Computed values

V$_5$La$_4$Si$_4$O$_{22}$ (space group P$\bar{1}$) | r2SCAN+U | 5d-projected electron count per La site in the occupied bands 1.1 | DOS-weighted average of E − E$_{VBM}$ over occupied La 5d states -5.18 eV | 4f-projected electron count per La site in the occupied bands 0.2 | DOS-weighted average of E − E$_{VBM}$ over occupied La 4f states -4.14 eV | 3d-projected electron count per V site in the occupied bands 3.1 | DOS-weighted average of E − E$_{VBM}$ over occupied V 3d states -2.99 eV
K$_3$EuB$_2$O$_6$ (space group Pnnm) | r2SCAN | energy above the hull (EAH) 0.0 meV/atom | E$_{coh}$ 5.38 eV per atom | density 3.53 g/cm^3
In$_3$SeF$_7$ (space group P3m1) | r2SCAN+rVV10 | bulk-to-shear modulus ratio 2.16 | longitudinal wave speed c$_L$ 2.67 km/s | transverse speed of sound 1.43 km/s | average elastic wave velocity v$_m$ 1.60 km/s | θ$_{Debye}$ 173 K | minimum phonon thermal conductivity 0.41 W/(m K)
Mg5VRh6 (space group Cmmm) | r2SCAN | G 71.9 GPa | E 184 GPa | Poisson's coefficient ν 0.28 | density 7.56 g/cm^3 | bulk modulus B 141 GPa | universal anisotropy factor A$_U$ 0.06
Li2WCl6 (space group R-3) | HSE06 | theoretical bandgap 1.42 eV
CuMg2(AsO4)2 (space group P-1) | r2SCAN | n-type DOS effective mass 17 m_0 | effective density of states in the conduction band at 300 K 1.8e+21 per cm³ | gap to the next-higher conduction band in the same spin channel 2.08 eV | effective mass of a hole (m*$_h$) 15 m_0 | density of states effective mass of holes 14 m_0 | effective density of states for holes at T = 300 K 1.3e+21 per cm³
Mn$_4$WNb$_5$ (space group P4/mmm) | r2SCAN | interband part of Im ε(ω) at a photon energy of 3 eV 26 | interband part of Im ε(ω) at a photon energy of 5 eV 17
MgNiP2Ru (space group No. 119) | r2SCAN | absolute value of eQV_zz/h at the nickel nucleus 6.83 MHz | highest-frequency Ni NQR line 3.41 MHz | electric field gradient V$_{zz}$ at Ru -2.27 ×10²¹ V/m² | asymmetry parameter of the electric field gradient at Ru 0.00 | absolute value of eQV_zz/h at the ruthenium nucleus 25.2 MHz | highest-frequency Ru NQR line 7.56 MHz
ordered K$_{0.5}$Li$_{0.5}$RuO$_4$ (space group C2/m) | r2SCAN | average volume per atom 15.7 Å³/atom
Co$_3$As (space group Cmcm) | r2SCAN | shortest Co–As distance 2.33 Å | minimum Co–Co interatomic distance 2.40 Å
LiSbSiO$_5$ (space group C2/c), 121Sb Mössbauer effect | r2SCAN | Sb IS vs. InSb 9.59 mm/s | quadrupole coupling eQV_zz at the Sb site 2.86 mm/s | electric field gradient V$_{zz}$ at Sb -6.52 ×10²¹ V/m² | asymmetry parameter of the electric field gradient at Sb 0.80
Zn$_2$Ir$_3$Sr (space group P6/mmm) | r2SCAN | unscreened Drude plasma frequency ħω_p 3.91 eV | minimum principal-axis bare plasma energy ħω_p,min 3.79 eV | lowest volume plasmon energy E$_p$ 13.77 eV | −ε$_1$/ε$_2$ at 633 nm 0.34 | solar absorptance α$_s$ (opaque) 33 % | daylight transmittance of a 10 nm film 19 %
RhNiSi (space group Pnma) | r2SCAN | electric field gradient V$_{zz}$ at Ni 1.04 ×10²¹ V/m² | asymmetry parameter of the electric field gradient at Ni 0.34 | absolute value of eQV_zz/h at the nickel nucleus 4.07 MHz | highest-frequency Ni NQR line 2.07 MHz | electric field gradient V$_{zz}$ at Rh -3.72 ×10²¹ V/m² | asymmetry parameter of the electric field gradient at Rh 0.41
Hf4V2In5 (space group P2/m) | r2SCAN | 5p-projected electron count per In site in the occupied bands 2.2 | mean energy of the filled indium 5p states measured from the Fermi level -2.97 eV
Ta4RhPt3 (space group C2/m) | r2SCAN | theoretical bandgap 0.00 eV
In$_5$Pt$_2$Mg$_4$ (space group P2/m) | r2SCAN | incompressibility 57 GPa
SnCuPt$_6$ (space group Fm$\bar{3}$m) | r2SCAN | interband part of Im ε(ω) at a photon energy of 3 eV 13 | interband part of Im ε(ω) at a photon energy of 5 eV 6.6
Pt$_6$MnMg (space group P4/mmm) | r2SCAN | shortest Mn–Pt distance 2.76 Å | minimum Pt–Pt interatomic distance 2.76 Å | shortest Mg–Pt distance 2.77 Å
Ca$_3$Ba$_2$Sb$_4$ (space group P2$_1$/c) | r2SCAN | r2SCAN E$_g$ w/o SOC 0.73 eV
RuCo$_3$Sc$_2$ (space group R$\bar{3}$m) | r2SCAN | minimum Co–Co interatomic distance 2.47 Å | shortest Co–Ru distance 2.50 Å | shortest Sc–Ru distance 2.90 Å
In$_4$Cu$_3$Sr$_8$N$_5$ (space group Immm) | r2SCAN | spectral extent of optical hyperbolicity 0.68 eV | average interband contribution to Im(ε) in the 800–2500 nm range 4.2
W$_2$VTi (space group Immm) | r2SCAN | theoretical band gap including spin-orbit coupling 0.00 eV
BiGaPd$_2$Zr$_2$ (space group I$\bar{4}$2d) | r2SCAN | energy separation between the two highest valence bands 0.00 eV
Ga$_2$PdRu (space group P4/mmm) | r2SCAN | electric field gradient V$_{zz}$ at Ru 0.59 ×10²¹ V/m² | asymmetry parameter of the electric field gradient at Ru 0.00 | absolute value of eQV_zz/h at the ruthenium nucleus 6.51 MHz | highest-frequency Ru NQR line 1.95 MHz | electric field gradient V$_{zz}$ at Pd 5.50 ×10²¹ V/m² | asymmetry parameter of the electric field gradient at Pd 0.00
CeCsPo$_2$ (space group R$\bar{3}$m) | r2SCAN+rVV10 shifted to the HSE06 gap | theoretical absorption onset relative to the band gap 0.89 eV | photon energy at which the direct absorption coefficient reaches 10 μm⁻¹ 3.27 eV | direct absorption coefficient at 589 nm 0.24 per μm | ideal solar cell efficiency for a 0.5 μm thick absorber with direct absorption only 8.1 %
CaHAt2 (space group P-1) | r2SCAN+rVV10 | formation energy per atom -1.17 eV per atom
BiSnIn$_6$ (space group P4/mmm) | r2SCAN | 5p-projected electron count per Sn site in the occupied bands 2.3 | mean energy of the filled tin 5p states measured from the Fermi level -2.99 eV | 6s-projected electron count per Bi site in the occupied bands 1.8 | mean energy of the filled bismuth 6s states measured from the Fermi level -10.63 eV | 6p-projected electron count per Bi site in the occupied bands 3.0 | mean energy of the filled bismuth 6p states measured from the Fermi level -2.79 eV
In$_2$RhNi (space group P4/mmm) | r2SCAN | (ρλ)_max (worst transport axis) 16.9 ×10⁻¹⁶ Ω m²
ZrBa$_4$O$_6$ (space group R$\bar{3}$c) | r2SCAN+SOC | valence-band spin splitting Δ$_v$ 0.00 meV | valence-band spin-splitting coefficient α 0.00 eV Å | conduction band spin-splitting energy 0.00 meV | conduction-band spin-splitting coefficient α 0.00 eV Å
Rh$_4$Y$_5$Si$_{10}$ (space group P4/mbm) | r2SCAN | (ρλ)_max (worst transport axis) 45.7 ×10⁻¹⁶ Ω m²
Pa$_3$LiNa$_4$Se$_8$ (space group R$\bar{3}$m) | r2SCAN+rVV10 | magnetic moment per atom 0.25 μB/atom
GaSe2 (space group Pm) | r2SCAN+rVV10 | incompressibility 25 GPa